Computed values

| Formula | Symmetry | Theory | Result | measured |
|---|---|---|---|---|
| Ga$_{2}$CrTe$_{4}$ | No. 164 | r2SCAN+rVV10 | absolute value of the spin moment μ$_{S}$ at the Cr site (SOC included) 3.59 Bohr magnetons; total m$_{s}$ (with SOC) 3.68 μB per formula unit | - |
| C12H18Cl4N4Zn | P-1 | r2SCAN+rVV10 shifted to the HSE06 gap | zero-frequency electronic refractive index 1.72; high-frequency relative permittivity 2.97; index of refraction n for 589 nm light 1.77; long-wavelength birefringence 0.166; double refraction for 589 nm light 0.186; constringence 23 | - |
| Cs$_{2}$RbPuCl$_{6}$ | No. 14 | r2SCAN+U | E$_{VBM}$ − E$_{VBM}$(opposite spin) 1.98 eV; E$_{CBM}$(opposite spin) − E$_{CBM}$ 1.67 eV | - |
| Ca$_{5}$AlTi$_{3}$NbSi$_{5}$O$_{25}$ | No. 2 | r²SCAN | Si 3p electron count per atom (filled states) 0.9; silicon 3p band centre (filled states only, valence band top at zero) -4.05 eV; O 2p electron count per atom (filled states) 5.1; oxygen 2p band centre (filled states only, valence band top at zero) -2.32 eV | - |
| La2ZrPd9 | P4/mmm | r²SCAN | Pd 4d electron count per atom (filled states) 9.3; E$_{F}$-referenced center of mass of the occupied Pd 4d partial DOS -2.99 eV | - |
| Sr$_{2}$Pt$_{4}$SnSb$_{3}$ | No. 115 | r²SCAN | interband imaginary permittivity ε″ at 3 eV 7.0; interband imaginary permittivity ε″ at 5 eV 7.3 | - |
| CrPd$_{3}$Cu$_{2}$ | No. 65 | r²SCAN | Drude plasma energy ħΩ_p 2.91 eV; √⟨v_F²⟩ 2.92 ×10⁵ m/s; ρλ 20.1 ×10⁻¹⁶ Ω m²; minimum plasma frequency 2.78 eV; largest principal plasma frequency 3.02 eV; resistivity × MFP along the best axis 19.4 ×10⁻¹⁶ Ω m² | - |
| Rb$_{4}$Ce$_{3}$BiTe$_{8}$ | No. 166 | r2SCAN+rVV10 | magnetisation μ$_{0M}$ 0.055 T | - |
| LaZn$_{2}$ | No. 189 | r²SCAN | calculated E$_{g}$ 0.00 eV | - |
| HfTiIr | No. 74 | r²SCAN | resistivity–mean free path product along the worst axis 19.6 ×10⁻¹⁶ Ω m² | - |
| BeS | No. 186 | r²SCAN | electron DOS mass m$_{de}$ 1.1 m₀; N$_{c}$ at 300 K 2.9e+19 per cm³; energy separation between the two lowest conduction bands 0.00 eV; m$_{h}$ 1.2 m₀; density of states effective mass of holes 1.9 m₀; 300 K effective density of valence-band states N$_{V}$ 6.8e+19 per cm³ | - |
| Hf2ZrTaCo8 | R3m | r²SCAN | DOS at E$_{F}$ with SOC 0.62 per eV per atom; atomisation energy per atom including spin-orbit effects 5.38 eV/atom | - |
| FeRhAs$_{4}$ | No. 10 | r²SCAN | logarithmic derivative of the magnetic moment with respect to volume 3.13; bulk modulus 128 GPa | - |
| CuBSeS | No. 24 | r²SCAN | c-axis hole mass m$_{h}$,c 0.82 m₀; m$_{h}$* along a 0.85 m₀; m$_{h}$* (∥ b) 0.97 m₀ | - |
| La3Pt2AgIn3 | P-62m | r²SCAN | DOS at E$_{F}$ 0.48 per eV per atom | - |
| RuRh$_{2}$Pt$_{2}$ | No. 71 | r²SCAN | unscreened free-electron (Drude) plasma energy 7.17 eV; lowest of the three principal unscreened plasma energies 6.56 eV; plasmonic FOM (−Re ε/Im ε) at 633 nm 1.1; solar absorptance α$_{s}$ (opaque) 17 %; luminous transmittance T$_{lum}$ for a 10 nm thin film 11 %; hyperbolic window width 0.00 eV | - |
| Lu(SeO$_{3}$)F | No. 11 | r2SCAN shifted to the HSE06 gap | direct-transition absorption onset at α = 1 × 10⁴ cm⁻¹ 5.53 eV; calculated absorption edge offset above E$_{g}$ 0.12 eV; direct-transition absorption onset at α = 10 × 10⁴ cm⁻¹ 6.13 eV; direct optical absorption coefficient α at λ = 589 nm 0.00 per μm; ideal solar cell efficiency for a 0.5 μm thick absorber with direct absorption only 0.0 % | - |
| γ-CuMoO$_{4}$ | - | r²SCAN | logarithmic derivative of the magnetic moment with respect to volume -0.03; bulk modulus 73.4 GPa | CuMoO4 (γ, P-1): bulk modulus 68 GPa (powder, third-order Birch-Murnaghan fit, B0' = 3.1, high-pressure XRD) |
| Cs3Rb(TeO3)2 | P-3m1 | HSE06 | calculated E$_{g}$ 4.65 eV | - |
| Ni$_{5}$Pd$_{4}$Pt | No. 123 | r²SCAN | DOS at E$_{F}$ with SOC 1.25 per eV per atom | - |
| Na$_{14}$LiBa$_{14}$N$_{6}$ | No. 225 | r²SCAN | shortest Ba–N distance 2.45 Å; shortest Li–N distance 2.62 Å; smallest sodium–sodium separation d$_{min}$ 3.66 Å | - |
| CuBe$_{2}$GaSe$_{4}$ | No. 121 | r²SCAN | B$_{0}$ 75 GPa | - |
| C2H4K2N2O5 | P21/c | r2SCAN+rVV10 | density of states effective mass of holes 15 m₀; 300 K effective density of valence-band states N$_{V}$ 1.4e+21 per cm³; VB1–VB2 splitting 0.00 eV | - |
| Ta$_{4}$AlB$_{10}$ | No. 191 | r²SCAN | real part of the dielectric function at 633 nm -11; imaginary dielectric function ε$_{2}$(633 nm) 22 | - |